{"compound": "α-quartz SiO2(0001) with 9.7 geminal silanols per nm²", "system": "etch step (*O)2Si(OH)2 + HF(g) + NH3(g) → (*O)2SiF(OH) + H2O(g) + NH3(g) (HF replacing OH, with NH3 as the proton's relay), 1.44 nm² cell", "method": "r2SCAN+rVV10", "remark": "this method missed its lab check on barriers; a barrierless path may exist; a higher saddle may lie on the way; the saddle covers only a later part of the step; the saddle may be that of another motion", "E(TS) − E(adsorbed state) [eV]": 0.80, "energy of the transition state relative to the isolated reactants [eV]": -0.63, "highest overall barrier between any state and a later state, with the desorption step counted [eV]": 1.32}